Calculated properties

compound & symmetry & method & result \\
\hline
trigonal MgLi$_{3}$B$_{6}$C$_{6}$ & P312 & DFT-r2SCAN & formation energy -0.26 eV per atom \\
trigonal AuPtTe$_{4}$ & P$\bar{3}$m1 & r2SCAN+D4 & net magnetic moment 0.00 μB per atom \\